At the PBE+D4 level, CuAu-I-type GaSb$_{0.5}$As$_{0.5}$ ((1+1) SL) shows a volume of 25.8 Å³/atom. At the PBE level, AlInN2 in Cm shows a hole mass (harmonic mean over directions) of 0.370 m_e.